formula & symmetry & system & method & remark & result \\
\hline
orthorhombic Cu3Ni3In2Sb2 & Pmm2 & - & LAK & - & D(E) averaged from about 0.2 eV below to about 0.2 eV above EF 0.356 states/eV per atom \\
TaW3CN3 & Cm & - & MS2 & - & D(E) averaged from about 0.2 eV below to about 0.2 eV above EF 0.489 states/eV per atom \\
orthorhombic CaCuO2 & Cmcm & with the lattice vectors of SrCuO2 & DFT (PBE) & - & D(E) averaged from about 0.2 eV below to about 0.2 eV above EF 0.182 states/eV per atom \\
ZrTaSnSe6 & P3m1 & +1% uniaxial strain along [11-20] & DFT-LDA & - & D(E) averaged from about 0.2 eV below to about 0.2 eV above EF 0.306 states/eV per atom \\
Ag5NiSn2 & Pmm2 & +2.25% shear strain between [001] and [010] & DFT (PBEsol) & - & D(E) averaged from about 0.2 eV below to about 0.2 eV above EF 0.345 states/eV per atom; elastic strain energy 0.541 meV per atom; shear stress σs 0.492 GPa \\
tetragonal BaHfAg2Sb4 & P4mm & - & PW91 & - & D(E) averaged from about 0.2 eV below to about 0.2 eV above EF 0.377 states/eV per atom \\
rock-salt LaP & - & - & r2SCAN meta-GGA & doubtful: the k-mesh, or the interpolation on it, may be too coarse & D(E) averaged from about 0.2 eV below to about 0.2 eV above EF 0.064 states/eV per atom \\
SbGaNAs & R3m & - & PBE+D3(BJ) & - & D(E) averaged from about 0.2 eV below to about 0.2 eV above EF 0.413 states/eV per atom; avg. Fermi velocity vF 5.826 10⁵ m/s \\
hexagonal PdPtSi & P-62m & with the lattice vectors of PdNiSi & r2SCAN meta-GGA & - & D(E) averaged from about 0.2 eV below to about 0.2 eV above EF 0.148 states/eV per atom \\
trigonal TiPtS2Se2 & P-3m1 & under biaxial strain of +2% in the (0001) plane & rev-vdW-DF2 & doubtful & D(E) averaged from about 0.2 eV below to about 0.2 eV above EF 0.349 states/eV per atom \\
trigonal NaNbO2 & P3m1 & - & SCAN & - & D(E) averaged from about 0.2 eV below to about 0.2 eV above EF 0.495 states/eV per atom \\
rock-salt TiC & - & under an applied pressure of 2 GPa & MS2 & - & D(E) averaged from about 0.2 eV below to about 0.2 eV above EF 0.131 states/eV per atom \\
ZrNi4Zn & F-43m & +1.6% biaxial strain in the (110) plane, other dimensions held & DFT (PBEsol) & - & D(E) averaged from about 0.2 eV below to about 0.2 eV above EF 0.640 states/eV per atom; elastic strain energy 7.937 meV per atom; average in-plane stress (tensile positive) 6.375 GPa \\
BaCu3O4 & Cmmm & +3% biaxial strain in the (001) plane & DFT-LDA & - & D(E) averaged from about 0.2 eV below to about 0.2 eV above EF 0.401 states/eV per atom; average in-plane stress (tensile positive) 10.33 GPa \\
rhombohedral PbHfCSn & R3m & - & LAK & - & D(E) averaged from about 0.2 eV below to about 0.2 eV above EF 0.236 states/eV per atom \\
tetragonal Y2PN & P4/mmm & - & DFT (PBE) & - & D(E) averaged from about 0.2 eV below to about 0.2 eV above EF 0.069 states/eV per atom \\
hexagonal AgCuN & P-6m2 & - & DFT-LDA & - & D(E) averaged from about 0.2 eV below to about 0.2 eV above EF 0.387 states/eV per atom; avg. Fermi velocity vF 5.435 10⁵ m/s \\
rhombohedral GeCSi6 & R3 & under biaxial strain of -3% in the (0001) plane & LAK & - & D(E) averaged from about 0.2 eV below to about 0.2 eV above EF 0.126 states/eV per atom \\
Co2OS & P-6m2 & at 10 GPa & DFT (PBEsol) & doubtful & D(E) averaged from about 0.2 eV below to about 0.2 eV above EF 0.533 states/eV per atom \\
rock-salt TaC & Fm-3m & - & MS2 & - & D(E) averaged from about 0.2 eV below to about 0.2 eV above EF 0.308 states/eV per atom; avg. Fermi velocity vF 9.802 10⁵ m/s \\
monoclinic Cu2In3 & C2/m & - & PBEsol+D3(BJ) & - & D(E) averaged from about 0.2 eV below to about 0.2 eV above EF 0.358 states/eV per atom \\
L10 MgIn & - & under biaxial strain of -2% in the (110) plane & revTPSS & - & D(E) averaged from about 0.2 eV below to about 0.2 eV above EF 0.384 states/eV per atom; avg. Fermi velocity vF 12.93 10⁵ m/s; average in-plane stress (tensile positive) -1.952 GPa \\
TiPtSSe3 & P3m1 & - & PBEsol+D3(BJ)-ATM & - & D(E) averaged from about 0.2 eV below to about 0.2 eV above EF 0.310 states/eV per atom \\
hexagonal VReSe4 & P-6m2 & under an applied pressure of 6 GPa & r2SCAN+rVV10 & - & D(E) averaged from about 0.2 eV below to about 0.2 eV above EF 0.574 states/eV per atom; spin polarization P close to the Fermi level -3.75 %; largest atomic spin magnetic moment 0.704 μ_B \\